Computed values

[PBE] O₆P₂Zn (I4̄2m, tetragonal): enthalpy of formation = -2.02 eV/atom [measured: O6P2Zn (phase not stated): formation enthalpy = -497.9 kcal/mol (single crystal, 298.15 K)]
[r²SCAN+rVV10] As₃La₄Sb₅Zn₂ (Pmm2, orthorhombic): computed VBM–CBM gap = 0.00 eV
[r²SCAN] Ca₃CdIn₂Rh₄ (P1̄, triclinic), ISPIN = 1: V/N = 21.4 A^3/atom
[r²SCAN+U] Rb2CrCl4 (I4/mmm): computed VBM–CBM gap = 0.00 eV